r²SCAN+U with the RPA's correction gives the point defect V(O)⁰ in tetragonal Li2FeAlO4 in I-4 an O vacancy formation energy with RPA correction of 6.00 eV. r²SCAN with the RPA's correction predicts that the point defect V(O)⁰ in cubic KRuO3 in Pm-3m has an O vacancy formation energy with RPA correction of 2.43 eV. r²SCAN with the RPA's correction gives the point defect V(O)⁰ in normal spinel Mg2TiO4 an O vacancy formation energy with RPA correction of 6.84 eV. r²SCAN with the RPA's correction predicts that a neutral O vacancy in geikielite (MgTiO3) in R-3 has an O vacancy formation energy with RPA correction of 6.37 eV. r²SCAN with the RPA's correction predicts that the point defect V(O)⁰ in orthorhombic CsNbTeO6 in Ima2 has an O vacancy formation energy with RPA correction of 2.48 eV. r²SCAN with the RPA's correction predicts that the point defect V(O)⁰ in rhombohedral SrCa3Hf4O12 in R3 has an O vacancy formation energy with RPA correction of 7.20 eV. r²SCAN with the RPA's correction gives the point defect V(O)⁰ in triclinic Ca2PbZrO6 in P-1 an O vacancy formation energy with RPA correction of 3.14 eV.